crystal	symmetry	system	method	remark	result
4H-silicon carbide	No. 186	Rh in an interstitial position (Rhᵢ), net spin 0 μB at charge +3 and 1 μB at charge +2	HISS	-	ΔQ (+3/+2) 0.96 amu^½ Å; maximum ionic displacement between the +3 and +2 charge states 0.10 Å
monoclinic hafnium oxide	No. 14	Ag on the Hf site (Ag_Hf), net spin 1 μB at charge -2 and 0 μB at charge -3	DD-r2SCAN	-	ΔQ (-2/-3) 4.51 amu^½ Å; maximum ionic displacement between the -2 and -3 charge states 0.39 Å
CuAu-I ordered In₀.₅Ga₀.₅As	No. 115	In on the As site (In_As), net spin 1 μB at charge +1 and 0 μB at charge 0	HISS	-	ΔQ (+1/0) 5.64 amu^½ Å; maximum ionic displacement between the +1 and 0 charge states 0.35 Å
aluminum nitride	-	C on the N site (C_N), net spin 1 μB at charge 0 and 0 μB at charge -1	DD-r2SCAN	this level is far from its measurements	ΔQ (0/-1) 1.15 amu^½ Å; maximum ionic displacement between the 0 and -1 charge states 0.10 Å
β-Ga2O3	C2/m	vacancy of Ga, on the Ga site with 4 O neighbours at a mean 1.84 Å, net spin 2 μB at charge -1 and 1 μB at charge -2, in a metastable form at charge -2	DFT-HSE06	one charge is never the lowest (negative U)	ΔQ (-1/-2) 2.52 amu^½ Å; maximum ionic displacement between the -1 and -2 charge states 0.20 Å
β-Si3N4	P63/m	interstitial Pt, net spin 0 μB at charge 0 and 1 μB at charge -1	DFT-HSE06	one charge is never the lowest (negative U)	ΔQ (0/-1) 1.76 amu^½ Å; maximum ionic displacement between the 0 and -1 charge states 0.18 Å
monoclinic zirconia	-	Os on the Zr site (Os_Zr), net spin 2 μB at charge 0 and 1 μB at charge -1	DFT-r2SCAN	-	ΔQ (0/-1) 1.41 amu^½ Å; maximum ionic displacement between the 0 and -1 charge states 0.14 Å
oxygen vacancy (V_O) close to the interface between amorphous Al₂O₃ and amorphous SiO₂	-	4.4 Å into the amorphous Al2O3 from interface 1, at a site bonded to 3 Al	DFT-HSE06	one site in one model; not converged with the cell's size; a lower structure may be missing; this method missed its lab check; includes rebonding	ΔQ (+2/0) 23.2 amu^½ Å
an O vacancy near the interface of HfO2/SiO2 on Si(110)	-	3.5 Å into the amorphous HfO2 from interface 2, the first interface of SiO2 with HfO2, at a site bonded to 3 Hf	DFT-HSE06	one site in one model; one charge is only metastable; the glass itself may hold the carrier; the defect moves or rebonds away from this site; a lower structure may be missing; this method missed its lab check; includes rebonding	ΔQ (+2/+1) 8.2 amu^½ Å
silicon	-	Bi-vacancy complex (Vac_Si–Bi_Si), net spin 2 μB at charge +1 and 1 μB at charge 0	HISS	the spin is unsure; may be a broken-symmetry spin state	ΔQ (+1/0) 1.73 amu^½ Å; maximum ionic displacement between the +1 and 0 charge states 0.20 Å
an N vacancy near the interface of Si3N4 on Si(001)	-	3.2 Å into the amorphous Si3N4 from interface 1, at a site bonded to 3 Si	DFT-HSE06	one site in one model; a metastable level; the defect moves or rebonds away from this site; this method missed its lab check; includes rebonding	ΔQ (0/-1) 9.5 amu^½ Å
zinc-blende SiGe	F-43m	Nb on Si's site, an ordered alloy, net spin 0 μB at charge +1 and 1 μB at charge 0	DFT-HSE06	-	ΔQ (+1/0) 11.12 amu^½ Å; maximum ionic displacement between the +1 and 0 charge states 0.89 Å
α-quartz silica	-	vacancy-Sn pair (Vac_O–Sn_Si), net spin 0 μB at charge 0 and 1 μB at charge -1	HISS	-	ΔQ (0/-1) 5.90 amu^½ Å; maximum ionic displacement between the 0 and -1 charge states 0.54 Å
hexagonal lanthanum oxide	No. 164	Al on the La site (Al_La), net spin 0 μB at charge 0 and 1 μB at charge -1	DFT-HSE06	depends on the cell's size	ΔQ (0/-1) 3.02 amu^½ Å; maximum ionic displacement between the 0 and -1 charge states 0.15 Å
zinc oxide	-	Rh on the Zn site (Rh_Zn), net spin 2 μB at charge +1 and 3 μB at charge 0	DFT-r2SCAN	-	ΔQ (+1/0) 6.44 amu^½ Å; maximum ionic displacement between the +1 and 0 charge states 0.80 Å
ordered Hf₀.₅Zr₀.₅O₂	No. 7	Pt on the Hf site (Pt_Hf), net spin 0 μB at charge 0 and 1 μB at charge -1	DD-r2SCAN	-	ΔQ (0/-1) 4.10 amu^½ Å; maximum ionic displacement between the 0 and -1 charge states 0.48 Å
oxygen vacancy (V_O) close to the interface between amorphous HfO₂ and amorphous In₃GaZn₂O₈	-	1.1 Å into the amorphous HfO2 from interface 1, at a site bonded to 2 Hf + 1 Zn	DFT-HSE06	one site in one model; one charge is only metastable; a lower structure may be missing; this method missed its lab check; includes rebonding	ΔQ (+2/0) 20.3 amu^½ Å
IGZO	No. 10	N in an interstitial position (Nᵢ), with its cations ordered, net spin 1 μB at charge +2 and 2 μB at charge +1, in a metastable form at charge +2	DFT-HSE06	one charge is never the lowest (negative U)	ΔQ (+2/+1) 5.27 amu^½ Å; maximum ionic displacement between the +2 and +1 charge states 0.41 Å
interstitial H near the interface of Al2O3 on As-terminated In0.5Ga0.5As(001)	-	9.2 Å into the In0.5Ga0.5As from interface 1, the upper As-terminated (001) face of In0.5Ga0.5As against Al2O3, bonded to 1 As + 1 In at charge +1, bonded to 1 Ga at charge -1	DFT-HSE06	one site in one model; a metastable level; its depth differs with its charge; this method missed its lab check; includes rebonding	ΔQ (0/-1) 11.7 amu^½ Å